First-principles data

At the r2SCAN+rVV10 level, the interface between Pt(111) and rock salt-structured BaO(001) shows an interfacial separation of 2.37 Å.
According to r2SCAN with HSE06 band edges, LaNi3 deposited on GaSb(001) (remark: this method failed its lab check) has a barrier height Φ_Bn of -0.07 eV and a barrier height Φ_Bp of 0.60 eV.
At the r2SCAN+rVV10 with HSE06 band edges level, Bi(0001) on InTaO4(010) (wolframite structure) shows a barrier height Φ_Bn of 2.08 eV.
According to r2SCAN, Au2Bi deposited on AlGaN2(0001) has an interface energy of 1.02 J/m2.
At the r2SCAN level, largely disordered Rh3Y on amorphous ZrO2, with 7 O/nm² at the interface (remark: a learned potential made the glass; this method failed its lab check) shows an effective gate work function φ_m,eff of 4.719 eV.
At the r2SCAN+rVV10 with HSE06 band edges level, rhombohedral Ba2NF(10-14)/orthorhombic SrHfO3(101) shows a valence band step from SrHfO3 to Ba2NF of 2.28 eV and a conduction band step from SrHfO3 to Ba2NF of -1.62 eV.
According to r2SCAN, V2AlC deposited on diamond(111) has an interface energy of 2.10 J/m2.
At the r2SCAN+rVV10 level, the hexagonal ScB2(10-11)/cubic SiGe(110) interface shows a shortest distance across the interface of 2.02 Å and a dipole potential step across the interface of -1.05 eV.
At the r2SCAN+rVV10 with HSE06 band edges level, Ir(001) on HfO2(111) (baddeleyite structure) shows a barrier height Φ_Bn of 2.33 eV.
According to r2SCAN+rVV10, single-layer SnSe2 contacted by W(110) (remark: the sheet didn't stay whole) has a work per unit area to rigidly separate the interface of 6.270 J/m2, an interfacial spacing of 1.935 Å, a contact work function of 5.024 eV and a vacuum level with the sheet relative to that without it of 0.411 eV.
According to r2SCAN+rVV10, the orthorhombic In4Te3(010)/cubic PbSe(100) interface has an interfacial work of separation of 0.28 J/m2, a shortest distance across the interface of 3.22 Å and a dipole potential step across the interface of 0.33 eV.
At the r2SCAN+rVV10 level, C2/m Ca3V2O8(100) on P3221 SiO2(10-10) shows a shortest distance across the interface of 1.62 Å.